Calculated properties

[DFT (PBE)] Ga6SeS5, sheet (remark: doubtful): ionization potential (IP) = 6.2 eV
[DFT (PBE)] cubic perovskite barium zirconate, Fe(Zr) center, with 25% iron: net spin magnetisation per cell = 4.001 Bohr magnetons, largest atomic spin magnetic moment = 3.321 Bohr magnetons
[CHGNet 0.3.0 (machine-learned potential)] CsRbCl2 (space group P4/mmm): cell volume per atom = 41 A^3/atom
[DFT (PBEsol)] HfTi2N3 (space group P-3m1), (10-10) slab, t_film = 10.7 Å: workfunction = 4.1 eV
[DFT (PBEsol)] Si2CO6 (space group C2), Sb(Si) center, with 12.5% antimony: average bond length at the dopant site (4 nearest neighbors) = 1.996 Å, relative change in volume per atom = 5.301 %
[MACE-MPA-0 (machine-learned potential)] Ru3IrO8 (space group P2/m): ΔE_f = -1.1 eV atom⁻¹
[PBE+D3(BJ)] Sn3S4Se2 (space group C2/m): cell volume per atom = 24 A^3/atom
[r2SCAN meta-GGA] β-silicon nitride (space group P6_3/m), neutral v(N) center (site 2 of 2), 42-atom cell, N-rich growth conditions: defect formation enthalpy ΔH_f = 6.3 eV
[r2SCAN meta-GGA] ordered PtSi0.5Ge0.5 (space group Pmc2_1) (remark: doubtful: it includes the strain energy of another functional's geometry): ΔE_f = -0.6 eV atom⁻¹
[DFT (PBEsol)] ordered Ga0.5Al0.5P, (11-20) film, ~8 Å thick ({110} of the parent cubic lattice), outermost P replaced by N: average distance from each atom to its closest neighbor = 2.032 Å, distance between the outermost atomic planes = 4.665 Å, d_NN between a substituted site and the rest of the film = 1.850 Å
[DFT (PBE)] AlGa3NAs3 (space group Cm): ΔH_mix relative to Ga4NAs3 (I-42m) and Al4NAs3 (I-42m) = -0.507 meV per atom
[DFT (PBEsol)] Cd6Te3S2Se (space group Cm): calculated density = 5.573 g/cm³, average distance from each atom to its closest neighbor = 2.622 Å, lattice constant a = 16.25 Å, lattice constant b = 4.389 Å, cell length c = 10.41 Å, conventional-cell β = 105.5 deg